formula, space group, case, method, remark, result
AsB4P2Sb, Pm, strained +3% in shear between [010] and [001], MACE-MPA-0 (machine-learned potential), -, energy relative to the unstrained structure 2.023 meV per atom; σ_shear 1.559 GPa
thallium arsenic selenide (Tl3AsSe3), R3m, "uniaxially strained by +2.25% along [1-100], zero transverse strain", rev-vdW-DF2, -, energy relative to the unstrained structure 1.254 meV per atom; uniaxial stress (tension positive) 0.559 GPa
calcium palladium oxide (CaPd4O8), R-3m, under biaxial strain of +1.5% in the (0001) plane, PBEsol, -, energy relative to the unstrained structure 4.465 meV per atom; direction-averaged in-plane stress σ_ip (positive for tension) 3.289 GPa
Bi3NbO7, C2221, +1.6% biaxial strain in the (010) plane, CHGNet 0.3.0+D3(BJ) (machine-learned potential), -, energy relative to the unstrained structure 3.149 meV per atom; direction-averaged in-plane stress σ_ip (positive for tension) 2.171 GPa
Fe-Ru-Pt-Ni compound FeRuPt4Ni4, P4mm, under biaxial strain of +1.5% in the (110) plane, HSE06, doubtful, energy relative to the unstrained structure 2.236 meV per atom; direction-averaged in-plane stress σ_ip (positive for tension) 2.824 GPa
orthoenstatite-type magnesium metagermanate, -, under biaxial strain of -2.25% in the (001) plane, PET-OMAD-S (machine-learned potential), -, energy relative to the unstrained structure 7.499 meV per atom; direction-averaged in-plane stress σ_ip (positive for tension) -4.797 GPa
boron nitride (BN), F-43m, under biaxial strain of +2% in the (111) plane, PET-OMat-S (machine-learned potential), -, energy relative to the unstrained structure 14.08 meV per atom; direction-averaged in-plane stress σ_ip (positive for tension) 18.31 GPa
AlGa3SSe3, P3m1, under biaxial strain of -1.5% in the (0001) plane, rev-vdW-DF2, -, energy relative to the unstrained structure 4.372 meV per atom; direction-averaged in-plane stress σ_ip (positive for tension) -1.818 GPa
copper gold bismuth telluride (CuAuBi2Te6), Cm, +0.8% [001] uniaxial strain, r2SCAN, -, energy relative to the unstrained structure 0.345 meV per atom; uniaxial stress (tension positive) 0.395 GPa
Pb5Mg2Se2Te5, R3m, +0.5% biaxial strain in the (0001) plane, GFN1-xTB (tight binding), -, energy relative to the unstrained structure 0.322 meV per atom; direction-averaged in-plane stress σ_ip (positive for tension) 0.385 GPa
Bi3SbSeTe5, R3m, "+3% biaxial strain in (0001), no Poisson relaxation", PET-OMat-S+D3(BJ) (machine-learned potential), -, energy relative to the unstrained structure 14.65 meV per atom; direction-averaged in-plane stress σ_ip (positive for tension) 2.257 GPa
Al2CoFeIr2Zr2, P-4m2, "uniaxially strained by +1.5% along [001], zero transverse strain", PET-OMat-S (machine-learned potential), -, energy relative to the unstrained structure 2.730 meV per atom; uniaxial stress (tension positive) 3.805 GPa